Calculations on aqueous [Cr(C6H4O2)(OH)(H2O)3] (octahedral, quartet, ligand bound by 2 phenolic O; ligand, in any protonation state: catecholate) with ωB97M-V/SMD//B3LYP-D4 with no outer waters yield a highest occupied molecular orbital (HOMO) energy of -7.372 eV, a LUMO energy (may be a diffuse state) of 0.590 eV, an implicit solvation energy of -203.4 kJ/mol and an electric dipole moment of 15.17 D.
With ωB97M-V/SMD//B3LYP-D4 with no outer waters, we obtain for [VO2(C2H4O2)2(H2O)2]⁺ in aqueous solution (distorted octahedral, singlet, ligand bound by 2 carboxyl O, protonated at carboxyl O ×2; ligand, in any protonation state: acetate) a highest occupied molecular orbital (HOMO) energy of -10.938 eV, a LUMO energy (may be a diffuse state) of -0.639 eV, an implicit solvation energy of -306.9 kJ/mol and a dipole moment about the center of mass of 7.77 D.
With ωB97M-V/SMD//B3LYP-D4 with no outer waters, we obtain for the aqueous species Co(C2H6NO)(H2O)4²⁺ (octahedral, singlet, ligand bound by 1 alcohol O and 1 amine N; ligand, in any protonation state: ethanolamine) a highest occupied molecular orbital (HOMO) energy of -9.890 eV, a LUMO energy (may be a diffuse state) of -0.381 eV, an implicit solvation energy of -922.9 kJ/mol and a dipole moment about the center of mass of 8.08 D.
With ωB97M-V/SMD//B3LYP-D4 with no outer waters, we obtain for aqueous [WF4(OH)2]²⁻ (octahedral, triplet) a highest occupied molecular orbital (HOMO) energy of -6.534 eV, a LUMO energy (may be a diffuse state) of 1.013 eV, an implicit solvation energy of -871.1 kJ/mol and a dipole moment about the center of mass of 4.88 D.